Simulation summary

| crystal | space group | case | theory | remark | result |
|---|---|---|---|---|---|
| inward migration of hydrogen at the Al/Ni-terminated (110) surface of NiAl | - | H areal density 1.4 nm⁻², from the energetically preferred site in the top 2.15 Å to that 2.15–4.3 Å below the surface | BEEF-vdW on rescaled rev-vdW-DF2 geometries | not checked against measurements | ZPE-uncorrected overall barrier 0.56 eV |
| (111) surface of germanium with every outermost atom terminated by a single hydrogen atom | - | etch step (*Ge)3GeH + HF(g) + H2O(g) → (*Ge)3GeF + H2(g) + H2O(g) (HF replacing H, with H2O as the proton's relay), periodic slab with a lateral area of 1.25 nm² | HSE06-D3(BJ)//r2SCAN+rVV10 | its k-points omit Γ, so the gap may be too wide | theoretical electronic gap of the starting thin slab model, counting surface states 1.82 eV; highest occupied level of the slab relative to the vacuum level before reaction -4.88 eV; pre-reaction lowest unoccupied energy level of the slab with respect to vacuum -3.06 eV; theoretical band gap of the thin slab at the transition state, including surface states 1.81 eV; theoretical thin-slab band gap including surface states after the reaction step and removal of any gaseous product 1.81 eV; slab HOMO energy vs. vacuum after reaction, with any gas-phase product removed -5.17 eV |
| interstitial N inside the layer in free-standing monolayer 2H-MoTe2 | - | - | dielectric-dependent range-separated hybrid r2SCAN | the defect holds the carrier little better than the perfect sheet does; the same atoms are lower as another defect; a charge is only barely stable; such values missed their lab check | (0/−1) thermodynamic transition level above the valence band edge 1.80 eV; (0/−1) thermodynamic transition level below the conduction band edge 0.10 eV; Fermi-level position of the 0/-1 charge-state transition, with the vacuum level as zero -3.60 eV |
| the reaction HCOOH* → COOH* + H* on Mo(110) precovered with 10.7 F per nm² | - | 1.12 nm² cell | r2SCAN+rVV10//rev-vdW-DF2 | the same calculation in rev-vdW-DF2 missed its lab check on clean surfaces' barriers; the layer has a lower arrangement that the search missed; the barrier may be too high, as the path starts above the reactants' lowest state; the layer rearranges into a higher form than its reference, and a lower one may exist; any barrier to entering the layer is left out | TS energy vs. gas-phase reactant -1.24 eV |
| nitrogen vacancy near the Si₃N₄/Si(001) interface | - | 2.3 Å from interface 2 on the amorphous Si₃N₄ side, bonded to 3 Si atoms, EF at the valence-band top of Si, relative to molecular N₂ | r2SCAN | one site in one model; probably a metastable form; not checked against measurements | formation energy of the defect with charge q = 0 4.03 eV |
| zincblende BN | - | N vacancy adjacent to C replacing B, minimum-energy configuration at every charge state | r2SCAN | not checked against measurements | relaxation volume ΔV_rel of the +1 charge state, Fermi energy at the valence band edge -1.5 Å^3; trace of the relaxation volume tensor for q = +1, EF at the CBM -1.0 Å^3; biaxial strain coefficient of the formation energy ((001) plane, tensile strain positive) in charge state +1, Fermi energy at the valence-band maximum 57 meV/%; dE_f/dε for uniaxial stress ∥ [110] (ε > 0 in tension, q = +1, EF = E_VBM, min. over orientations) -27 meV/%; max ∂E_form/∂ε for [110] uniaxial stress, tension positive, maximum taken over orientations, charge state q = +1, εF = VBM 85 meV/% |
| gas-phase dissociative electron attachment e⁻ + AuMe(PMe3) → Au(PMe3) + CH3⁻ | - | - | PBE0-D3(BJ)//ωB97X-D3(BJ) | not checked against measurements | thermochemical threshold at 0 K 3.26 eV |
| KIn₄ | I4/mmm | r2SCAN-relaxed structure | r2SCAN + Boltzmann transport with a constant mean free path | not checked against measurements | transverse orbital magnetoresistance ratio averaged over three axes for field times mean free path of 100 T nm 3.3 %; transverse orbital magnetoresistance ratio averaged over three axes for field times mean free path of 1000 T nm 83 %; ordinary (orbital) longitudinal magnetoresistance averaged over three axes at a field–mean-free-path product of 100 T nm 1.3 %; ordinary (orbital) longitudinal magnetoresistance averaged over three axes at a field–mean-free-path product of 1000 T nm 19 % |
| initially bare Si0.5Ge0.5(100), with buckled dimers (p(2×2)), after adsorbing 16.3 F per nm² | - | removal of one surface atom as GeF(g), lateral cell area of 1.23 nm² | r2SCAN+rVV10 | not checked against measurements; a rebuilt layer, which a real surface needn't reach; an upper bound; one random arrangement of the alloy | removal energy at the easiest site found, with any ligands taken from the surface 3.36 eV |
| In interstitial in hydrogenated amorphous silicon nitride (a-SiN:H, 20 at.% H) | - | charge +2, Fermi level at the gap centre, ⟨lowest-energy site⟩ averaged over the simulation cells | HSE06 on r2SCAN geometries | not checked against measurements; the glass is a bond-switching model; the guest binds to a flaw of the glass in some cells | insertion energy relative to an isolated In atom 0.88 eV |
| Si₃N₄ | - | knocked-on silicon atom, β-Si₃N₄ structure, supercell of 182 atoms at 0 K, struck atom bound to 4 N and launched at approx. 3° to [112̄0], 25° from the vector to a bonded atom, N at forward distance 1.6 Å and lateral offset 0.7 Å | r2SCAN molecular dynamics | - | maximum PKA displacement at a recoil energy of 11.9 eV 0.86 Å; maximum PKA displacement at a recoil energy of 17.2 eV 1.18 Å; maximum PKA displacement at a recoil energy of 20.6 eV 1.46 Å; maximum PKA displacement at a recoil energy of 24.8 eV 1.88 Å; maximum PKA displacement at a recoil energy of 29.7 eV 2.15 Å; maximum PKA displacement at a recoil energy of 35.7 eV 2.42 Å |
| SiH2OH adsorbed on Si-terminated tetragonal WSi2(112) | - | - | rev-vdW-DF2 | some starts fell apart, so it may be short-lived | net Bader charge of the adsorbate -0.42 e; ΔWF on adsorption, 1.24 nm² per adsorbate -0.45 eV; largest harmonic frequency of the adsorbed species 3593 cm^-1 |
| gaseous Ru(PMe3)⁺ | - | quartet, cation of: (trimethylphosphine)ruthenium | ωB97X-D3(BJ) | - | ZPE 3.142 eV |
| surface reaction C₂H₂_ads → CHC_ads + H_ads on IrAl(110), Al/Ir termination | - | - | rev-vdW-DF2 | - | TS C···H distance (bond cleavage) 1.43 Å; magnitude of the TS imaginary frequency with the slab atoms held fixed 907 cm^-1; net Bader charge of the adsorbate at the transition state -0.70 e; ZPE correction to the forward barrier -0.19 eV |
| OH-terminated amorphous Al₂O₃ (7.2 OH nm⁻²) | - | MoCl5 adsorbed on a full inhibitor layer of iodoethane (bound by EtI + H* → C2H5* + HI; 4.5 per nm²), less one molecule per cell,, lateral cell area: 1.11 nm² | transition-state theory on HSE06-D3(BJ)//r2SCAN+rVV10 | not checked against measurements; a better pose may have been missed; one patch of a glass that a learned potential made; the slab has a lower form; with estimated vibrations | Arrhenius E_des for intact molecular desorption at 400 °C 0.69 eV; log10[k_des,mol (s⁻¹)] at 250 °C 9.9; log10[k_des,mol (s⁻¹)] at 400 °C 11.4; log10[k_des,mol (s⁻¹)] at 550 °C 12.3 |
| wurtzite AlN | - | Na replacing Al, minimum-energy configuration at every charge state | HSE06 | not checked against measurements | relaxation volume ΔV_rel of the -1 charge state, Fermi energy at the valence band edge 9.9 Å^3; trace of the relaxation volume tensor for q = -1, EF at the CBM 2.9 Å^3; biaxial strain coefficient of the formation energy ((001) plane, tensile strain positive) in charge state -1, Fermi energy at the valence-band maximum -311 meV/%; dE_f/dε for uniaxial stress ∥ [100] (ε > 0 in tension, q = -1, EF = E_VBM, min. over orientations) -123 meV/%; max ∂E_form/∂ε for [100] uniaxial stress, tension positive, maximum taken over orientations, charge state q = -1, εF = VBM -104 meV/% |